Q: What does PBEsol+SOC give for WFe2Ni (P4/mmm) (-1.6% biaxial strain in the (001) plane)?
A: The magnetic moment is 0.42 μ_B/atom.

Q: What does r2SCAN give for MnTiF6 (Fm-3m, #225) ((111) biaxial strain, ε_∥ = -1.5%, ε_⊥ = 0) (remark: doubtful)?
A: The average electron effective mass is 3.20 mₑ.

Task: estimate the rSCAN result for Ge2SSe (P4/mmm).
Answer: E_f -0.13 eV per atom

Task: estimate the r2SCAN result for ScRhSnAl4 (P4/mmm) (-0.5% biaxial strain in the (100) plane).
Answer: computed bandgap energy 0.00 eV

Q: What does r2SCAN+D3(BJ) give for FeNb2S6 (Cm, #8) (uniaxially strained by -1.6% along [010])?
A: The atomic volume is 18.0 Å3/atom.

Q: What does PBEsol give for Eu2MnH6 (P-3m1, #164)?
A: The C13 is 37.09 GPa, the C33 is 98.85 GPa, the C44 is 34.35 GPa, the largest local spin magnetic moment μ_spin is 6.562 μ_B, the isotropic Poisson ratio (VRH) is 0.246 and the longitudinal sound speed in the polycrystalline material is 4.088 km s⁻¹.

Q: What does RPA@r2SCAN give for Mn2B (I4/mcm, #140)?
A: The E_f is -0.39 eV per atom.
As measured, it has a formation enthalpy of -91.6 kJ/mol (tetragonal, 298 K).

Task: estimate the TPSS result for AgFeP (P4/nmm, #129) (pressurized to 1.5 GPa).
Answer: density of states within about 0.2 eV of the Fermi energy 0.293 states/eV per atom

Q: What does vdW-DF-C09 give for Hf2Ti2IrCu (P4/mmm, #123) (under biaxial strain of -1.2% in the (001) plane)?
A: The density of states within about 0.2 eV of the Fermi energy is 0.481 states/eV per atom.

Q: What does MS2 give for dhcp Al (P63/mmc) (+0.75% biaxial strain in the (0001) plane)?
A: The computed bandgap energy is 0.00 eV.
Experimentally, unstrained Al (phase not stated) has a band gap of 0 eV (a metal, no gap).

Q: What does B1WC give for Na2ScCrSe4 (P2/m, #10) (parallel spins)?
A: The magnetic moment is 0.38 μ_B/atom.

Task: estimate the PET-MAD-S 1.6+D3(BJ) (machine-learned potential) result for Zr2TiSn2Se10 (P3m1, #156).
Answer: G_VRH 21.54 GPa, Hill-averaged Young's modulus 53.95 GPa, C11 112.0 GPa, C12 27.68 GPa, C13 12.58 GPa and C33 40.91 GPa